DFT results

HfTaC (P3m1), on the lattice of TiTaC | DFT-PBE | mean nearest-neighbour (NN) spacing 2.173 Å | ⟨d_NN⟩ (Hf site, 3-fold coordination) 2.214 Å
PtNi3Si4 (Pm), +1.5% biaxial strain in the (001) plane, other dimensions held | DFT-r2SCAN | mean nearest-neighbour (NN) spacing 2.317 Å | min. Pt–1NN distance 2.382 Å | longest Pt–X distance (X = first-shell neighbor) 2.804 Å
ordered PbZr0.5Ti0.5O3 (P4/mmm), on the lattice of Ba2ZrTiO6 | DFT-PBEsol | mean nearest-neighbour (NN) spacing 2.179 Å | ⟨d_NN⟩ (Pb site, 12-fold coordination) 2.891 Å
MnPS3 (C2/m), +2.4% biaxial strain in the (001) plane, other dimensions held | rev-vdW-DF2 | mean nearest-neighbour (NN) spacing 2.166 Å | min. P–1NN distance 2.055 Å | longest P–X distance (X = first-shell neighbor) 2.202 Å
fluorite-type PtSn2 (Fm-3m), -2.4% biaxial strain in the (001) plane, other dimensions held | DFT-PBEsol | mean nearest-neighbour (NN) spacing 2.749 Å | min. Sn–1NN distance 2.749 Å | longest Sn–X distance (X = first-shell neighbor) 2.749 Å
Ta2HfPbSe8 (Cm), on the lattice of PbTiTa2Se8 | DFT-PBEsol | mean nearest-neighbour (NN) spacing 2.496 Å | ⟨d_NN⟩ (Hf site, 5-fold coordination) 2.540 Å
ordered AlP0.5Sb0.5 (P-4m2), on the lattice of Al2AsSb | DFT-PBEsol | mean nearest-neighbour (NN) spacing 2.522 Å | ⟨d_NN⟩ (P site, 4-fold coordination) 2.475 Å
BiI3, two-dimensional crystal | DFT-PBE | mean nearest-neighbour (NN) spacing 3.120 Å | height difference Δz between the highest and lowest atoms 3.646 Å | length of lattice vector a 7.831 Å | ⟨d_NN⟩ (Bi site, 6-fold coordination) 3.120 Å
Ru2P (Pnma), +1% biaxial strain in the (001) plane, other dimensions held | DFT-PBEsol | mean nearest-neighbour (NN) spacing 2.276 Å | min. Ru–1NN distance 2.266 Å | longest Ru–X distance (X = first-shell neighbor) 2.513 Å
ordered CsSnCl1.5Br1.5 (P-4m2), +3.6% uniaxial strain along [100], other dimensions held | DFT-PBE | mean nearest-neighbour (NN) spacing 3.128 Å | min. Cs–1NN distance 4.000 Å | longest Cs–X distance (X = first-shell neighbor) 4.262 Å
GeSiN2O (Cm), -2.4% biaxial strain in the (100) plane, other dimensions held | DFT-PBE | mean nearest-neighbour (NN) spacing 1.719 Å | longest Ge–X distance (X = first-shell neighbor) 1.842 Å
3C-SiC (F-43m), +2% biaxial strain in the (001) plane, other dimensions held | DFT-PBEsol | mean nearest-neighbour (NN) spacing 1.913 Å | min. Si–1NN distance 1.913 Å | longest Si–X distance (X = first-shell neighbor) 1.913 Å
In2Ba6NF (Fm-3m), -3.6% uniaxial strain along [001], other dimensions held | DFT-PBEsol | mean nearest-neighbour (NN) spacing 2.878 Å | min. Ba–1NN distance 2.601 Å | longest Ba–X distance (X = first-shell neighbor) 2.842 Å
Al2BiTiO6 (R3), on the lattice of TiBiFe2O6 | DFT-PBEsol | mean nearest-neighbour (NN) spacing 1.976 Å | ⟨d_NN⟩ (Al site, 6-fold coordination) 1.998 Å
Pd5Co4Fe3 (Pmmm), on the lattice of Fe3Co4Ni5 | DFT-PBE | mean nearest-neighbour (NN) spacing 2.469 Å | ⟨d_NN⟩ (Pd site, 12-fold coordination) 2.514 Å
NiCo5Fe6 (Pmmm), +3% shear strain between [010] and [100] | DFT-PBEsol | mean nearest-neighbour (NN) spacing 2.396 Å | min. Co–1NN distance 2.391 Å | longest Co–X distance (X = first-shell neighbor) 2.454 Å